Calculated properties

| Formula | Symmetry | Theory | Calculated whole band gap of the insulating spin [eV] |
|---|---|---|---|
| Sr4Mn3Ge3O15 | P63/m | r2SCAN+U | 4.19 |
| Fr2KCu2Cl6 | C2/m | r2SCAN+rVV10 | 4.06 |